Computed values

## TiSiN2O (Cc)
GGA-PBEsol results
εs: 9.0

## Cs2PdCl6 (Fm-3m)
GGA-PBEsol results
εs: 5.8

## zinc cadmium sulfide (Zn2CdS3) (Cmc21)
GGA-PBEsol results
εs: 9.2

## yttrium indium hafnium oxide (YInHf2O7) (C2)
GGA-PBEsol results
εs: 10.5

## zinc-blende boron antimonide
GGA-PBE results
remark: doubtful
εs: 12.1

## Ge3Sn2SiN8 (C2)
GGA-PBEsol results
εs: 15.5

## lithium zinc cadmium phosphide (Li4Zn3CdP4) (P-43m)
GGA-PBE results
remark: doubtful
εs: 17.3

## rock-salt GaN (Fm-3m)
GGA-PBEsol results
remark: doubtful
εs: 57.4
lab value: GaN (wurtzite, P63mc): static permittivity = 9

## PbSiC2 (P3m1)
GGA-PBEsol results
remark: doubtful
εs: 14.9

## Mg3ZnSeS3 (Amm2)
GGA-PBEsol results
remark: doubtful
εs: 33.4

## Zn2TeSe (P-4m2)
r²SCAN results
εs: 10.2

## Al2GaBAs4 (P-42m)
GGA-PBEsol results
remark: doubtful
εs: 13.8